When the (110) surface of HgCu₂SiTe₂Se₂ (C2) (terminated by a half-occupied layer of Hg over Se, from the bulk band edges) is calculated with r2SCAN+rVV10, the ionization potential (IP) is 4.59 eV.
We ran r²SCAN on the (110) surface of barium cuprate (Cmcm) (terminated by Ba over O, from the bulk band edges) and found that its ionization potential (IP) is 2.67 eV.
When the (010) surface of Ni₃Se₄O₁₀Cl₂ (C2/m) (terminated by a half-occupied layer of NiCl₂ over 3 O, from the bulk band edges) is calculated with HSE06, the ionization potential (IP) is 7.62 eV.
When the (021) surface of FeBaKO₃ (Cmce) (terminated by Ba over O, from the bulk band edges) is calculated with HSE06, the ionization potential (IP) is 4.08 eV.
We ran HSE06 on the (01-15) surface of BaNi2(PO4)2 (R-3) (ending in O over O, from the bulk band edges) and found that its ionization potential (IP) is 8.49 eV.
When the (101̄0) surface of NaK₃P₂O₆F₂ (P3̄m1) (terminated by a half-occupied layer of KNa over 2 O, from the bulk band edges) is calculated with HSE06, the ionization potential (IP) is 5.75 eV.
When the (110) surface of AgAl5S8 (F-43m) (ending in S (out of AlS2) over AlS (out of AlS2) and AgAl3S4, from the bulk band edges) is calculated with HSE06, the ionization potential (IP) is 6.24 eV.
We ran r²SCAN on the (010) surface of Ca₄GeN₄ (P1̄) (terminated by Ca over Ca and N, from the bulk band edges) (remark: The ionisation energy lies outside the usual range, so it may be wrong) and found that its ionization potential (IP) is 1.69 eV.
We ran r²SCAN on the (110) surface of ScY₇O₁₂ (C2/c) (terminated by YO₂ over Y₂O₂, from the bulk band edges) and found that its ionization potential (IP) is 5.30 eV.
When the (101̄1) surface of NbNaN₂ (R3̄m) (terminated by a half-occupied layer of Na over N, from the bulk band edges) is calculated with r²SCAN, the ionization potential (IP) is 3.65 eV.
We ran HSE06 on the (110) surface of BeCdSn2As4 (I-42m) (ending in half a plane of As over BeCdAs2, from the bulk band edges) and found that its ionization potential (IP) is 5.25 eV.
We ran r2SCAN+rVV10 on the (001) surface of AsPO₄ (Pnma) (terminated by 2 O (out of PO₂) over As, P (out of PO₂) and O, from the bulk band edges) and found that its ionization potential (IP) is 7.75 eV.